Calculations on HfV2AlIn3 [Fmm2] with GGA-PBEsol yield an E_form of 0.0 eV atom⁻¹.
Calculations on KC₂O₂ [C2/m, #12] with GGA-PBEsol yield an electron band mass of 4.26 m0.
With r²SCAN, we obtain for Zn₂BeTe₃ [P3m1, #156] (at 1.5 GPa) (remark: without LO-TO splitting) a top zone-centre optical mode of 475 1/cm.
Calculations on NbAuLi [Cmme] (on the lattice of NbAuAg) with r²SCAN yield an average distance from each atom to its closest neighbor of 2.725 angstrom and a Li-site bond length averaged over the 12 nearest neighbours of 2.979 angstrom.
With PET-OMAD-S (machine-learned potential), we obtain for TaSnZrSe₄Te₂ [Cm, #8] a Debye temperature from elastic constants of 167.8 K.
With HSE06, we obtain for Co₃Si [Pm3̄m, #221] (biaxially strained by +0.75% in the (111) plane) an average DOS within approximately ±0.2 eV of the Fermi level of 0.274 states/eV per atom, a spin polarization P close to the Fermi level of -5.15 %, a largest atomic spin magnetic moment of 1.776 Bohr magnetons, an E_strained − E_unstrained of 1.582 meV atom⁻¹ and an average in-plane stress (tensile positive) of 2.836 GPa.
With r2SCAN+D3(BJ), we obtain for Li2LaAlO4 [I-42m] an E_form of -3.0 eV atom⁻¹.
Calculations on Al₅AsSb₄ [R3m, #160] (at 2 GPa) with GGA-PBEsol yield a calculated lowest direct bandgap of 0.466 eV.